Calculated properties

- strontium hafnium cobalt oxide (Sr4HfCoO8) (Cmmm): DFT-HSE06 calculated largest energy gap near the Fermi level 2.673 eV, calculated energy gap between occupied and unoccupied states 2.673 eV, largest atomic spin magnetic moment 1.047 μ_B
- AgBr2GaI2 (P1), neutral Ag_I defect (site 2 of 2), 30-atom cell: DFT-HSE06 calculated largest energy gap near the Fermi level 3.175 eV, calculated energy gap between occupied and unoccupied states 3.175 eV
- magnesium metasilicate post-perovskite (Cmcm), Bi_Si defect, 16.7% Bi: DFT-HSE06 (remark: doubtful: a missing or small moment may come from starting with too little spin, or none) calculated largest energy gap near the Fermi level 2.979 eV, calculated energy gap between occupied and unoccupied states 0.000 eV; vs measured: undoped MgSiO3 (enstatite, Pbca): band gap = 8.8 eV (300 K, normal-incidence specular reflectance)
- S6SeZn7 (Imm2): B3PW91 calculated largest energy gap near the Fermi level 3.311 eV, calculated energy gap between occupied and unoccupied states 3.311 eV